DFT results

When Ni2Co3O8 (001) in C2/m (outermost layer 2 O, subsurface 2 Co) is calculated with r²SCAN, the WF is 6.55 eV.
We ran r²SCAN on LiYbAs (001) in Pnma (outermost layer Li, subsurface As) and found that its WF is 3.02 eV.
We ran r²SCAN on the (310) surface of Mg2FeIr5B2 in P4/mbm (ending in FeIr2B2 (out of Fe2Ir2B2) over Mg) and found that its WF is 4.92 eV.
When the (111) surface of Mn3Co20B6 in Fm-3m (ending in Mn over 3 B) is calculated with r²SCAN, the WF is 5.02 eV.
We ran r²SCAN on VRh2Zn (001) in Pmmm (outermost layer 2 Zn, subsurface Rh) and found that its WF is 3.42 eV.
We ran r²SCAN on the (100) surface of Sc5Co4Ni in P4/mmm (ending in 5 Sc over Co4Ni) and found that its WF is 3.47 eV.
When ZnMn2Se4 (110) in Fd-3m (outermost layer half a layer of Se, subsurface Mn) is calculated with r²SCAN, the WF is 5.08 eV.
When Ta3Ga2 (110) in P4/mbm (outermost layer Ta2Ga2, subsurface Ga) is calculated with r²SCAN, the WF is 4.58 eV.
When TiRu7O16 (100) in Immm (outermost layer 4 O, subsurface TiRu7O8) is calculated with r²SCAN, the WF is 5.77 eV.
When BaPtAuSn2 (001) in P4/nmm (outermost layer Ba, subsurface Sn) is calculated with r²SCAN, the WF is 1.80 eV.
When LaPd2SbP (100) in P4/nmm (outermost layer LaPd2SbP, subsurface LaPd2SbP) is calculated with r²SCAN, the WF is 4.13 eV.
When BaCu2Ga (0001) in R-3m (outermost layer Cu, subsurface Ga) is calculated with r²SCAN, the WF is 4.58 eV.
When the (001) surface of Pr3Ag4Sn4 in Immm (ending in PrSn2 over Pr) is calculated with r²SCAN, the WF is 4.30 eV.
We ran r²SCAN on Mg2NiRh5B2 (210) in P4/mbm (outermost layer Mg, subsurface Mg and NiRh3) and found that its WF is 4.11 eV.
We ran r²SCAN on Y3Mg3RhPtCu (10-10) in P-6 (outermost layer half a layer of Mg, subsurface Pt) and found that its WF is 3.51 eV.
When Cu2Ru3O8 (42-1) in C2/m (outermost layer Cu, subsurface Ru3O8) is calculated with r²SCAN, the WF is 5.22 eV.
We ran r²SCAN on Ca2MnPt3 (10-11) in R-3m (outermost layer Pt, subsurface Ca) and found that its WF is 3.53 eV.
We ran r²SCAN on Sc6FeTe2 (11-20) in P-62m (outermost layer Sc, subsurface 2 Sc) and found that its WF is 3.14 eV.
When Fe6Ga5 (110) in C2/m (outermost layer half a layer of Ga, subsurface Fe) is calculated with r²SCAN, the WF is 4.24 eV.
When CaAu5Zn (101) in I-4m2 (outermost layer Ca, subsurface Au) is calculated with r²SCAN, the WF is 2.81 eV.
We ran r²SCAN on CrB-type YGe (110) (outermost layer Y, subsurface Ge) and found that its WF is 2.38 eV.
We ran r²SCAN on half-Heusler YPtSb (311) (outermost layer Y, subsurface Sb) and found that its WF is 2.80 eV.
We ran r²SCAN on the (10-10) surface of AlB2-type YB2 in P6/mmm (ending in Y over B) and found that its WF is 2.80 eV.
When Ca5In2N4 (100) in Cmce (outermost layer Ca5In2N4, subsurface Ca5In2N4) is calculated with r²SCAN, the WF is 2.87 eV.